First-principles data

DFT-LDA run on Ca6Se3S2 (space group #12) (remark: doubtful: it includes the strain energy of another functional's geometry) finished: enthalpy of formation = -1.93 eV per atom
PET-OMat-S (machine-learned potential) run on Be2Cd4SeTe5 (space group P3m1) finished: enthalpy of formation = -0.40 eV per atom
N12 run on Ge2Sn2S3Se (space group Cm) finished: cell volume per atom = 23.3 Å³ per atom
SevenNet-0 (machine-learned potential) run on MgNiP (space group #187) finished: elastic modulus C44 = 20.75 GPa, ν_H = 0.390, polycrystalline longitudinal elastic wave velocity v_l = 6.282 km/s, transverse sound velocity v_t of the polycrystalline aggregate = 2.672 km/s, Debye characteristic temperature from elastic data = 365.8 K